Simulation summary

Calculations on SnAs₂ (No. 55) with r²SCAN+rVV10 yield a calculated energy band gap of 0.50 eV. With HSEsol, we obtain for chalcopyrite copper thiogallate a calculated energy band gap of 2.20 eV. Experiment gives it a band gap of 2.44 eV (chalcopyrite). Calculations on CaZnPt₂O₆ (No. 65) with hybrid DFT (HSE06) yield a calculated energy band gap of 1.64 eV. Calculations on strontium carbodiimide (No. 12) with r²SCANh yield a calculated energy band gap of 4.76 eV. With hybrid DFT (HSE06), we obtain for Cs₅InPb₈ (No. 166) a calculated energy band gap of 0.74 eV. Calculations on YMg₃Rh (No. 11) with DFT (r2SCAN) yield a calculated energy band gap of 0.00 eV. Calculations on CsGeBi (No. 14) (spin polarization neglected) with DFT (r2SCAN) yield a calculated energy band gap of 1.57 eV. With DFT (r2SCAN), we obtain for TiPt₆Sn (No. 139) a calculated energy band gap of 0.00 eV. Calculations on ScGaO₃ (No. 160) with hybrid DFT (HSE06) yield a calculated energy band gap of 4.82 eV. With hybrid DFT (HSE06), we obtain for InGeSe₃ (No. 148) a calculated energy band gap of 1.41 eV. Calculations on AgMn₄O₈ (No. 10) with hybrid DFT (HSE06) yield a calculated energy band gap of 1.67 eV. Calculations on KV₃Si₂O₉ (No. 194) with r²SCAN+U yield a calculated energy band gap of 1.36 eV. With hybrid DFT (HSE06), we obtain for LiLu2AgMg8S12 (P1) a calculated energy band gap of 3.52 eV. With hybrid DFT (HSE06), we obtain for phosphorus(III) fluoride (No. 160) a calculated energy band gap of 7.21 eV. Calculations on TeOBr2 (Imm2) with HSE06+D3 yield a calculated energy band gap of 2.42 eV. Calculations on Li₂ScMgPbBi (No. 160) with hybrid DFT (HSE06) yield a calculated energy band gap of 1.31 eV.